Calculated properties

[transition-state theory on rev-vdW-DF2//r2SCAN+rVV10] amorphous WO3, OH coverage 4.1 nm⁻² (native WOx model), reaction [C4H12NSi]H* + MoO2Cl2 → [C4H12NSi]MoO2Cl* + HCl at a full inhibitor layer of bis(dimethylamino)dimethylsilane (bound by SiMe2(NMe2)2 + 2 H* → SiC4H13N* + C2H7N; 2.0 per nm²), A = 1.46 nm², P = 10 Pa (remark: not checked against measurements; from a constrained structure, not a true saddle; one patch of a glass that a learned potential made; other bonds change too; the reference layer relaxed to a lower form; with estimated vibrations): activation energy for reaction out of the adsorbed state from the Arrhenius equation at 400 °C = 0.84 eV, log10 k_fwd (k_fwd in s⁻¹, adsorbed reactant) at 400 °C = 7.0, log10 γ (γ = reaction probability per collision) at 400 °C = -5.6
[transition-state theory on ωB97M-V//r2SCAN+rVV10] methylated amorphous SiO2 (a model of SiOCH), with 2.8 Si-CH3 and 1.4 OH per nm², reaction O-H* + Ru(cymene)(chd) → O-Ru(cymene)(chd·H)* (Ru(cymene)(chd) = (1,3-cyclohexadiene)(p-cymene)ruthenium) at a full inhibitor layer of acetic acid (bound by AcOH + OH* → C2H3O2* + H2O; 0.7 per nm²), 1.45 nm² cell, gas at 10 Pa (remark: not checked against measurements; from a constrained structure, not a true saddle; one patch of a glass that a learned potential made; the slab may have a lower form; with estimated vibrations): activation energy for reaction out of the adsorbed state from the Arrhenius equation at 250 °C = 2.08 eV, log10 k_fwd (k_fwd in s⁻¹, adsorbed reactant) at 250 °C = -8.2, decadic logarithm of the reverse reaction rate constant, k in s⁻¹, at 250 °C = -2.0, log10(r_fwd / s⁻¹) per site at 250 °C, reverse reaction neglected = -15.6
[transition-state theory on HSE06-D3(BJ)//r2SCAN+rVV10] OH-terminated amorphous HfO2 (6.7 OH nm⁻²), reaction [C3H7O]* + HfCp(NMe2)3 → NMe2* + [C3H7O]Hf(C5H5)(NMe2)2 (HfCp(NMe2)3 = (cyclopentadienyl)tris(dimethylamido)hafnium) at a full inhibitor layer of isopropanol (bound by iPrOH + OH* → C3H7O* + H2O; 5.0 per nm²), A = 1.19 nm², P = 10 Pa (remark: not checked against measurements; from a constrained structure, not a true saddle; one patch of a glass that a learned potential made; with estimated vibrations): activation energy for reaction out of the adsorbed state from the Arrhenius equation at 250 °C = 5.09 eV, log10 k_fwd (k_fwd in s⁻¹, adsorbed reactant) at 250 °C = -40.9, log10 γ (γ = reaction probability per collision) at 250 °C = -53.3
[transition-state theory on optB88-vdW//r2SCAN+rVV10] bare TiN(100) slab, reaction Mo(PhEt)2 → C16H19Mo* + H* (by C-H scission, on the surface's metal atoms; Mo(PhEt)2 = bis(ethylbenzene)molybdenum) at a full inhibitor layer of aniline (bound by aniline → C6H6N* + ½ H2; 4.5 per nm²), A = 1.78 nm², P = 10 Pa (remark: not checked against measurements; a structure isn't fully relaxed; from a constrained structure, not a true saddle; with estimated vibrations): activation energy for reaction out of the adsorbed state from the Arrhenius equation at 250 °C = 4.25 eV, log10 k_fwd (k_fwd in s⁻¹, adsorbed reactant) at 250 °C = -28.1, log10 γ (γ = reaction probability per collision) at 250 °C = -38.9
[transition-state theory on optB88-vdW//r2SCAN+rVV10] a-Si3N4 with 4.3 NH2/nm² and 4.3 NH/nm², reaction [C6H5S]* + Mo(CO)6 → [C6H5S]Mo(CO)5* + CO at a full inhibitor layer of benzenethiol (bound by PhSH + NH2* → C6H5S* + NH3; 3.4 per nm²), A = 1.16 nm², P = 10 Pa (remark: not checked against measurements; an unconfirmed saddle; its edge-sharing tetrahedra may be unusually reactive; one patch of a glass that a learned potential made; the slab has a lower form; with estimated vibrations): activation energy for reaction out of the adsorbed state from the Arrhenius equation at 250 °C = 2.63 eV, log10 k_fwd (k_fwd in s⁻¹, adsorbed reactant) at 250 °C = -13.2, decadic logarithm of the reverse reaction rate constant, k in s⁻¹, at 250 °C = 6.7, log10 γ (γ = reaction probability per collision) at 250 °C = -25.1
[transition-state theory on r2SCAN+rVV10] bare Ru(0001), reaction Ta(NMe2)5 → C10H29N5Ta* + H* (by C-H scission; Ta(NMe2)5 = pentakis(dimethylamido)tantalum) at a full inhibitor layer of (dimethylamino)trimethylsilane (bound by SiMe3(NMe2) → SiC5H14N* + ½ H2; 1.9 per nm²), less one molecule per cell,, 1.57 nm² cell, gas at 10 Pa (remark: not checked against measurements; with estimated vibrations): activation energy for reaction out of the adsorbed state from the Arrhenius equation at 250 °C = 0.61 eV, log10(A / s⁻¹) for the reaction from the adsorbed state at 250 °C = 9.6, log10 k_fwd (k_fwd in s⁻¹, adsorbed reactant) at 250 °C = 3.7, decadic logarithm of the reverse reaction rate constant, k in s⁻¹, at 250 °C = 2.6, log10 γ (γ = reaction probability per collision) at 250 °C = -2.9
[transition-state theory on optB88-vdW//r2SCAN+rVV10] OH-terminated amorphous Al2O3 (7.2 OH nm⁻²), reaction O-H* + MoCl5 → O-MoCl4* + HCl at a full inhibitor layer of (dimethylamino)trimethylsilane (bound by SiMe3(NMe2) + H* → SiC3H9* + C2H7N; 2.7 per nm²), A = 1.11 nm², P = 10 Pa (remark: not checked against measurements; one patch of a glass that a learned potential made; the slab has a lower form; with estimated vibrations): activation energy for reaction out of the adsorbed state from the Arrhenius equation at 400 °C = 1.12 eV, log10 k_fwd (k_fwd in s⁻¹, adsorbed reactant) at 400 °C = 3.3, decadic logarithm of the reverse reaction rate constant, k in s⁻¹, at 400 °C = 12.5, log10 γ (γ = reaction probability per collision) at 400 °C = -7.7
[transition-state theory on optB88-vdW//r2SCAN+rVV10] bare (111) face of copper, reaction CF3COOH → O2CCF3* + H*, A = 0.88 nm², P = 10 Pa (remark: r2SCAN+rVV10 missed its lab check on sticking probabilities): activation energy for reaction out of the adsorbed state from the Arrhenius equation at 250 °C = 0.37 eV, log10 k_fwd (k_fwd in s⁻¹, adsorbed reactant) at 250 °C = 9.4, decadic logarithm of the reverse reaction rate constant, k in s⁻¹, at 250 °C = 4.8, log10 γ (γ = reaction probability per collision) at 250 °C = -3.7